Computed values

When rhombohedral PtFe [R-3m] ((0001) biaxial strain, ε = -3%) is calculated with WC (remark: not the ground state), the N(E) within ~0.4 eV of EF is 1.200 states/eV per atom and the largest single-site spin moment (m_max) is 2.243 μB. Measurements on unstrained PtFe (CuAuI type, P4/mmm) find an ordered moment of 2.8 μB (for Fe, 300 K, atomically ordered). When YSc2GaN4 [I-4m2] is calculated with PET-OMat-S+D3(BJ) (machine-learned potential), the formation enthalpy is -1.47 eV/atom. When trigonal Ge3Si [P-3m1] is calculated with DFT (PBE), the average volume per atom is 22.9 Å³ per atom. We ran DFT (PBEsol) on monoclinic HfPtS4 [P2/m] ((001) biaxial strain, ε = +0.8%) (remark: doubtful: the k-points may have missed a band edge, or a crossing of bands) and found that its electron effective mass m* is 0.45 m_0. We ran PBE+D3(BJ) on hexagonal WMo2SnSe8 [P-6m2] (with the lattice vectors of WMo2VSe8) and found that its mean NN distance is 2.578 Å and its mean distance d_avg of the 6 nearest atoms from the Sn site is 2.743 Å. We ran DFT (PBEsol) on orthorhombic RuIr [Cmmm] (remark: doubtful) and found that its magnetic moment is 0.39 Bohr magnetons per atom. We ran AM05 on rhombohedral TiCrC2 [R-3m] and found that its N(E) within ~0.2 eV of EF is 0.467 states/eV per atom and its average vF is 2.940 10⁵ m/s. We ran DFT (PBEsol) on trigonal ScBN2 [P-3m1] and found that its formation enthalpy is -0.44 eV/atom. When Au2PdIn [P3m1] is calculated with DFT (PBEsol), the N(E) within ~0.2 eV of EF is 0.362 states/eV per atom, the directionally averaged bare plasma frequency is 6.272 eV, the unscreened plasma energy in the basal plane is 6.178 eV, the free-carrier plasma energy in the c direction is 6.457 eV, the directionally averaged resistivity–mean free path product is 10.96 10⁻¹⁶ Ω m² and the basal-plane ρλ is 10.19 10⁻¹⁶ Ω m². When w-indium(III) nitride (applied [0001]–[1-100] shear of +1.2%) is calculated with DFT (PBEsol), the min. optical phonon freq. at Γ (imag. as negative) is 83.59 1/cm. When monoclinic ZrTiSn2S8 [P2/m] ((001)-plane biaxial strain: +1.6%, cell clamped out of plane) is calculated with PBE+D3(BJ), the N(E) within ~0.4 eV of EF is 0.174 states/eV per atom, the ΔE vs. the undeformed cell is 4.784 meV per atom and the mean biaxial stress (tension positive) is 2.311 GPa. We ran DFT (PBE) on hexagonal WSiC2 [P63mc] and found that its formation enthalpy is 0.28 eV/atom.